First-principles data

Within AM05, tI16-B$_{2}$CO is found to have a calculated direct gap E$_{g}$,dir of 3.489 eV.
Within PET-OMat-S (machine-learned potential), tetragonal Co$_{2}$BaSb$_{2}$ [I4/mmm] is found to have a polycrystalline shear modulus in the Voigt-Reuss-Hill approximation of 23.05 GPa, an E$_{VRH}$ of 59.52 GPa, an elastic constant C$_{11}$ of 107.5 GPa, an elastic constant C$_{12}$ of 29.74 GPa, an elastic constant C$_{13}$ of 41.63 GPa and an elastic constant C$_{33}$ of 41.38 GPa.
rhombohedral Ga$_{4}$ZnP$_{4}$S [R3m] (under biaxial strain of +0.5% in the (11-20) plane) was studied in PBEsol, where its ε(0) equals 12.
Within LDA, monoclinic In$_{3}$Tl$_{2}$Br$_{3}$I$_{2}$ [C2/m] is found to have a volume per atom of 35 Å³/atom.
Ga3AlBP5 [R3m] (-0.75% uniaxial strain along [11-20]) was studied in HSE06, where its mean ε$_{trans}$ equals 0.166 %.
Within PBEsol, hexagonal AuFeSr$_{2}$P$_{2}$ [P-6m2] (remark: not the ground state) is found to have an elastic constant C$_{13}$ of 40.46 GPa, an elastic constant C$_{33}$ of 94.41 GPa, an elastic constant C$_{44}$ of 32.88 GPa, a largest on-site spin moment of 2.225 μ_B, a VRH Poisson's ratio of 0.280 and a v$_{L}$ (polycrystal) of 4.310 km s⁻¹.
trigonal PbCd$_{2}$S$_{2}$Te [P3m1] was studied in PET-OMat-S (machine-learned potential), where its volume per atom equals 33 Å³/atom.
Ni5PdCu2 [I4/mmm] was studied in WC, where its calculated band-gap energy equals 0.0 eV.
Within HSE12s, cubic TaC (strained +0.75% in shear between [001] and [110]) is found to have a near-Fermi-level density of states (DOS, window half-width ≈ 0.2 eV) of 0.256 states/eV per atom, a mean carrier speed at the Fermi energy of 11.71 10⁵ m/s, an energy difference ΔE with respect to the unstrained lattice of 0.413 meV atom⁻¹ and a stress in shear of 1.651 GPa.
hexagonal Al$_{2}$Pd [P-62m] was studied in HSE03, where its near-Fermi-level density of states (DOS, window half-width ≈ 0.2 eV) equals 0.291 states/eV per atom.
tetragonal BSi$_{2}$P [I-42d] (pressure: 2 GPa) was studied in DD-r2SCANH, where its calculated band-gap energy equals 1.0 eV.
Within r2SCAN, rhombohedral WTa$_{2}$B$_{6}$ [R-3m] is found to have a near-Fermi-level density of states (DOS, window half-width ≈ 0.4 eV) of 0.340 states/eV per atom and a highest zone-center phonon frequency of the computed cell of 862.4 1/cm.
rhombohedral AlIn$_{3}$P$_{3}$Sb [R3m] was studied in PET-OMAD-S (machine-learned potential), where its elastic constant C$_{44}$ equals 24.31 GPa, its VRH Poisson's ratio equals 0.302, its calculated Vickers hardness (empirical relation) equals 4.175 GPa, its v$_{L}$ (polycrystal) equals 4.572 km s⁻¹, its polycrystalline shear wave velocity equals 2.435 km s⁻¹ and its Debye temperature from elastic wave velocities equals 273.1 K.
Within HSE06, monoclinic Sc$_{2}$Se$_{3}$ [C2/m] is found to have a lowest optical-branch frequency at the BZ center (negative for an imaginary mode) of 62.88 1/cm.
Within HSE06, rhombohedral AgAl$_{4}$ScSe$_{8}$ [R3m] is found to have a calculated band-gap energy of 1.2 eV.
Within rVV10, Zr2TiS3H3I3 [Cm] (on the lattice of Zr2TiS3H3Br3) is found to have a calculated band-gap energy of 1.0 eV.
Within r2SCAN, triclinic MoCrTa$_{4}$Ti$_{4}$ [P-1] (under biaxial strain of -3.6% in the (001) plane) is found to have a unit-cell edge length a of 5.172 angstrom, a unit-cell edge length b of 5.176 angstrom, a unit-cell parameter c of 6.481 angstrom, a calculated density of 11.01 g/cm³, a mean nearest-neighbor separation of 2.600 angstrom and a minimum distance from Ti to its nearest neighbors of 2.579 angstrom.
orthorhombic CuCo$_{2}$Ti$_{2}$ [Immm] was studied in PET-OMat-S (machine-learned potential), where its volume per atom equals 13 Å³/atom.
Within PBEsol, monoclinic Zn$_{2}$Cd$_{4}$SeS$_{3}$Te$_{2}$ [C2] (under biaxial strain of -4.5% in the (001) plane, other dimensions fixed) is found to have a lowest optical-branch frequency at the BZ center (negative for an imaginary mode) of 12.30 1/cm.
tetragonal Ag$_{2}$V$_{3}$ [I4/mmm] was studied in HSE06, where its formation energy from the elements equals 0.2 eV per atom.
LuCoC2 [Amm2] (+0.75% shear strain between [001] and [010]) was studied in HSE06 (remark: doubtful), where its mean carrier speed at the Fermi energy equals 2.608 10⁵ m/s.
Within TM, tetragonal Co$_{3}$Fe$_{2}$Mn [P4/mmm] (under biaxial strain of +2.4% in the (110) plane, other dimensions fixed) is found to have a calculated band-gap energy of 0.0 eV.
RbAg2H2F [I4/mmm] was studied in rSCAN, where its electron band mass equals 0.54 m₀.
trigonal Cu$_{2}$MgPd$_{3}$ [P-3m1] (using the Pd$_{3}$AgCu$_{2}$ cell parameters) was studied in HSE06, where its near-Fermi-level density of states (DOS, window half-width ≈ 0.2 eV) equals 0.281 states/eV per atom.